{"formula": "Ni13Lu4C4", "sg": "Cmmm, #65", "case": "relaxed using the r2SCAN functional, c the shortest axis and b the longest", "xc": "r2SCAN + spin-orbit coupling", "average Fermi velocity [×10⁵ m/s]": 2.22}
{"formula": "Mg3Sn", "sg": "P63/mmc", "case": "r2SCAN structure", "xc": "hybrid DFT (HSE06)", "average Fermi velocity [×10⁵ m/s]": 9.68}
{"formula": "MnP-type NiSi", "sg": "Pnma", "case": "r2SCAN structure, axes b < a < c", "xc": "DFT (r2SCAN)", "average Fermi velocity [×10⁵ m/s]": 7.54}
{"formula": "Hf3As2", "sg": "Pnma", "case": "r2SCAN structure, axes b < c < a", "xc": "LAK", "average Fermi velocity [×10⁵ m/s]": 3.61}
{"formula": "AuMg3", "sg": "P63cm, #185", "case": "r2SCAN-relaxed structure", "xc": "DFT (PBEsol)", "average Fermi velocity [×10⁵ m/s]": 9.26}
{"formula": "Ru3LaB2", "sg": "P6/mmm, #191", "case": "r2SCAN-relaxed structure", "xc": "DFT (r2SCAN)", "average Fermi velocity [×10⁵ m/s]": 4.48}
{"formula": "germanium triphosphide", "sg": "R-3m, #166", "case": "r2SCAN-relaxed structure", "xc": "LAK", "average Fermi velocity [×10⁵ m/s]": 8.54}
{"formula": "L10 RhV", "case": "r2SCAN-relaxed structure", "xc": "r2SCAN + spin-orbit coupling", "remark": "the lattice has imaginary phonons at 295 K in one or more functionals", "average Fermi velocity [×10⁵ m/s]": 5.32}
{"formula": "niobium triselenide", "sg": "P21/m, #11", "case": "crystal structure from r2SCAN, cell edges b, a, c in order of increasing length", "xc": "LAK", "remark": "without dispersion, so weakly bound layers or chains may lie too far apart", "average Fermi velocity [×10⁵ m/s]": 4.17}
{"formula": "C14 Laves phase Li2Ca", "sg": "P63/mmc", "case": "r2SCAN structure", "xc": "DFT (PBEsol)", "average Fermi velocity [×10⁵ m/s]": 5.98}
{"formula": "RuScP", "sg": "P-62m, #189", "case": "r2SCAN-relaxed structure", "xc": "DFT (r2SCAN)", "average Fermi velocity [×10⁵ m/s]": 5.89}
{"formula": "RhLaSi", "sg": "P213, #198", "case": "r2SCAN-relaxed structure", "xc": "DFT (r2SCAN)", "average Fermi velocity [×10⁵ m/s]": 3.86}
{"formula": "IrBi2", "sg": "P21/c", "case": "r2SCAN structure, axes b < a < c", "xc": "DFT (r2SCAN)", "remark": "without dispersion, so weakly bound layers or chains may lie too far apart", "average Fermi velocity [×10⁵ m/s]": 4.48}
{"formula": "TlAuSb", "sg": "Pna21, #33", "case": "relaxed using the r2SCAN functional, c the shortest axis and b the longest", "xc": "LAK", "remark": "without dispersion, so weakly bound layers or chains may lie too far apart", "average Fermi velocity [×10⁵ m/s]": 5.17}
{"formula": "HgBa", "sg": "Pm-3m, #221", "case": "r2SCAN-relaxed structure", "xc": "hybrid DFT (HSE06)", "average Fermi velocity [×10⁵ m/s]": 8.11}
{"formula": "Ru6Nb7B8", "sg": "P6/m, #175", "case": "r2SCAN-relaxed structure", "xc": "r2SCAN + spin-orbit coupling", "average Fermi velocity [×10⁵ m/s]": 2.88}